At the PET-OMAD-S+D3(BJ) (machine-learned potential) level, ordered K0.5Rb0.5YCdAs2 (Cm) shows a volume of 25.2 Å³/atom.

According to SevenNet-l3i5 (machine-learned potential), KLaSn2O6 (P4/mmm) has a bulk modulus of 147 GPa.

According to DFT-PBE, BaSc2SnO6 (R32) has a computed band gap of 1.16 eV.

According to DFT (LDA), Mn2NiAg (P4/mmm) has a volume of 13.0 Å³/atom.

In the lab, unstrained TiO2 (anatase, I41/amd) shows a hole mass of 0.8 m_e. At the DFT-PBE level, rutile titanium(IV) oxide (P42/mnm) (+3% shear deformation between [001] and [100]) shows a hole mass (harmonic mean over directions) of 3.534 m_e, an energy relative to the unstrained cell of 3.455 meV/atom and a shear stress of 3.455 GPa.

According to HSE06@PBE, bismuth oxyselenide (I4/mmm) (uniaxially strained by -4.5% along [001]) has a computed smallest direct gap of 1.958 eV.

According to DFT-PBEsol, SrFe2ZrO6 (Imm2) (-0.5% biaxial strain in the (001) plane) has a lattice constant a of 5.396 Å, a lattice constant b of 7.448 Å, a lattice constant c of 5.318 Å, a density of 6.006 g/cm³, a mean distance to the nearest neighbour of 1.983 Å and a shortest distance from Fe to its first shell of neighbours of 1.861 Å.

At the PET-OMat-S (machine-learned potential) level, Fe2SbTe (P-6m2) (uniaxially strained by -1.6% along [0001]) shows a volume of 17.9 Å³/atom.

At the MACE-MPA-0 (machine-learned potential) level, Mo2RhPt (Pmm2) (ε_biax = +1.6% in the (100) plane) shows an energy relative to the unstrained cell of 9.567 meV/atom and a mean in-plane stress, positive in tension of 6.267 GPa.

At the GFN1-xTB (tight binding) level, PbSi4C3Ge2 (R3m) (P = 2 GPa) shows a density of states within about 0.2 eV of the Fermi level of 0.159 states/eV per atom.

At the DFT-PBE level, Sc2GaN3 (Cm) (at the lattice parameters of In2GaN3) shows a hole mass (harmonic mean over directions) of 1.527 m_e.

At the PBE0@PBE level, As3N5 (Imm2) (-1.2% biaxial strain in the (100) plane) shows a computed smallest direct gap of 3.553 eV.